Computed values

orthorhombic ordered GeS₀.₅Se₀.₅ [No. 38]; LDA; formation energy from the elements -0.27 eV/atom
orthorhombic Ir₃Cu₄Al₅ [No. 35]; PBEsol; cell volume per atom 13.6 A^3/atom
α-Si₃N₄, +2.4% strain along [0001], no Poisson relaxation; PET-OMat-S+D3(BJ) (machine-learned potential); strain energy per atom 8.041 meV/atom; σ_uniaxial (tensile > 0) 10.00 GPa
orthorhombic WRuO₄ [No. 65], under 8 GPa pressure; PBEsol+U; average DOS within approximately ±0.2 eV of the Fermi level 0.432 states/eV per atom
trigonal TiMoN₂ [No. 156]; PET-OMat-S (machine-learned potential); elastic constant C44 200.3 GPa; Poisson's ratio (Hill) 0.251; longitudinal sound speed in the polycrystalline material 8.600 km/s; polycrystalline shear wave velocity 4.957 km/s; Debye temperature from elastic constants 762.2 K
hexagonal Nb₇Mn₆B₂C₆ [No. 175]; PBE; highest spin moment of any atom 1.090 Bohr magnetons
tetragonal CdCoO₂ [No. 115], uniaxial strain ε = -0.5% along [110]; PBE; highest spin moment of any atom 2.518 Bohr magnetons
orthorhombic WMoMnB₂ [No. 65]; SevenNet-l3i5 (machine-learned potential); polycrystalline shear modulus in the Voigt-Reuss-Hill approximation 116.5 GPa; isotropic Young's modulus in the Voigt–Reuss–Hill (VRH) scheme 309.8 GPa
cubic CuGa [No. 221]; PBE; average DOS within approximately ±0.2 eV of the Fermi level 0.338 states/eV per atom; Fermi-surface average of vF 10.73 10⁵ m/s
GeSi2N4 [Pm], -2.4% biaxial strain in the (001) plane; PBEsol; me* 0.44 mₑ
MgAgAs-type TiPtGe, uniaxial strain ε = +1.6% along [001]; PBE; mass per unit volume 9.727 g/cc; mean nearest-neighbour (NN) spacing 2.596 Å; shortest center-to-vertex distance in the Ti coordination polyhedron 2.596 Å; distance from titanium to the furthest atom in its first coordination sphere 2.596 Å; mean transverse strain ε_trans -0.606 %
Al5P2As3 [R3m], -1% biaxial strain in the (0001) plane; PBE+D3(BJ); cell volume per atom 21.5 A^3/atom